Crystal  Space group  Case  Method  Remark  Result
aqueous cleavage of the Ge-Si bond of Ge(OSiH3)3-SiH3 (a cluster model of SiGe under its native oxide) by HF  -  3 extra explicit H2O, [etchant] = 1 M, direct route, no adduct  PBE0-D3(BJ)/SMD//B3LYP-D4  this method missed its lab check; ωB97M-V's barriers for Ge and SiGe are far above those from measured etch rates  overall free-energy barrier ΔG‡ (25 °C, largest climb from the reactants or any earlier minimum) 192.0 kJ mol⁻¹; log10(k_Eyring/s⁻¹) per bond at 25 °C with 1 mol/L etchant -20.8
copper (Cu)  Fm-3m, no. 225  isolated [100] nanowire with a diameter of 0.45 nm, made, 5-atom repeat unit, axial transport at 300 K  r²SCAN  not checked against measurements; very sensitive to the Fermi level  Sharvin conductance 1.39 G₀; Sharvin conductance per unit area 0.674 ×10¹⁵ S/m²; ballistic conductance per area normalized to the bulk value 0.609; σ/σ_bulk (same constant τ) 0.339
bare (-111) surface of monoclinic ZrO2  -  etch step *ZrBr + HBr(g) → *ZrBr-Br + H (on 1 O) (HBr splitting its H-Br bond; once the site has reacted with 1 HBr), 1.33 nm² surface cell  r²SCAN+rVV10  not checked against measurements; a barrierless path may exist; a higher saddle may lie on the way; other bonds change too; the product isn't quite the equation's; the saddle covers only a later part of the step; the saddle covers only part of the step  reverse reaction barrier 0.71 eV
gaseous B(PH3)  -  name: (phosphine)boron  ωB97X-D3(BJ)  a ground state's spin is unsure  B–P separation 2.047 angstrom
Si(110):H with one Si–H bond per top-layer atom  -  PCl3 adsorbed, at a gas pressure of 10 Pa, in a 1.25 nm² simulation cell  transition-state theory on r²SCAN+rVV10  not checked against measurements  log10 of the equilibrium fractional coverage of the molecular (non-dissociated) precursor state at 250 °C, ignoring its reactions -9.7
gas-phase dissociation TeH(OEt) → TeH + OEt  -  -  r²SCAN-D4//ωB97X-D3(BJ)  not checked against measurements; a structure keeps a stray imaginary mode  dissociation energy at 0 K 1.82 eV
bare W(110) surface  -  surface W atom (bonded to 10 W, and to O and Mo of the adsorbate; level with the adsorbate-free surface's top heavy atom; one of 3 alike) beside the adsorbed product of the step MoO2Cl* → MoO2* + Cl* (earlier: MoO2Cl2 dissociates at its bond to Cl), at a coverage of 0.88/nm²  r²SCAN+rVV10  the product may have lower forms  d_min(W–W) 2.67 angstrom; largest bonded W–W distance 3.24 angstrom; d(W–O_ads) 2.14 angstrom; d(W–Mo_ads) 2.42 angstrom
electron-induced heterolytic cleavage of gas-phase WI into the W cation and the I anion  -  -  ωB97M-V//ωB97X-D3(BJ)  not checked against measurements; includes a large, rough spin-orbit shift  reaction threshold energy from thermochemistry at 0 K 7.51 eV
bare Ru(0001)  -  C atom (in CH3In; bonded to 3 H and In) of reacted InMe3 (split into CH3In (on Ru) and 2 × CH3 (on Ru)), coverage 0.99 per nm²  PBEsol ΔSCF on r²SCAN+rVV10 geometries  its lab check passed, but had no case like this; other products may be lower; the hole is probably overscreened in this small cell; a charge-transfer final state, so the main line may lie higher  C 1s core-level binding energy (CLBE, Fermi-level reference, aligned to one measured peak) 283.83 eV
parallel bilayer of boron phosphide on WS2 in AbA Ab stacking  -  stacking listed bottom to top, anions in uppercase, layers strained to a common in-plane lattice constant  rev-vdW-DF2  not checked against measurements  electrostatic potential difference (vacuum above minus vacuum below) 86.9 mV
SnO2 (P42/mnm) doped on the Sn site at an atomic ratio Bi/(Bi+Sn) of 4.17% (1.1×10²¹ cm⁻³)  -  non-SOC calculation, ordered array of neutral impurities, host at its undoped r2SCAN lattice constants  r²SCAN  not checked against measurements; its carriers are neither clearly free nor bound; the conduction band edge is ill-defined  change in energy on doping of the lowest component of the split majority-spin conduction band edge -0.813 eV; fraction of the majority-spin conduction-band-edge spectral weight in the lowest of its split levels 57 %; doping-induced shift of the second-lowest majority-spin CBM sublevel 0.772 eV; spectral weight of the second-lowest level into which the conduction band edge splits (majority spin) 42 %
polar orthorhombic (Pca21) ZrO2 with Ti on 6.25% of the cation sites  -  (001) film at +1% biaxial strain, one quasi-random Zr30Ti2O64 cell, lowest unconstrained path found for polarization reversal in 32 formula units  GGA-PBEsol  not checked against measurements; the path passes a structure below both polar states  activation barrier for ferroelectric switching 10.2 meV per formula unit